Computed values

At the r²SCAN level, a S5Sc4(001) slab (space group I4/m) shows a work function of 3.40 eV.
At the r²SCAN level, a NbTi2Zn(110) slab (space group Fm-3m) shows a work function of 4.20 eV.
At the r2SCAN+rVV10 level, the (10-13) surface of YPt2Sn (space group P63/mmc) shows a work function of 3.93 eV.
According to r²SCAN, a Ga4Lu3Ni2(001) slab (space group Pnma) (no spin) has a work function of 3.49 eV.
According to r2SCAN+rVV10, an OTi2Zr(021) slab (space group Cmmm) has a work function of 3.82 eV.
At the r²SCAN level, a Ni4PdZr(110) slab (space group F-43m) shows a work function of 4.15 eV.
At the RPBE level, an indium monotelluride(111) slab (space group Fm-3m) shows a work function of 3.87 eV.
At the r²SCAN level, a Co3Os4(01-12) slab (space group R-3m) shows a work function of 4.84 eV.